gas-phase reaction CoCl → Co + Cl | PBE0-D3(BJ) | Co-Cl distance to the leaving ligand in the reactant: 2.074 Å | total Wiberg-Mayer bond order to the leaving ligand: 0.76 | relaxed force constant of the bond that breaks: 228 N/m | Bader charge on the leaving ligand in the reactant: -0.59 e | electronic dissociation energy to unrelaxed fragments: 355 kJ/mol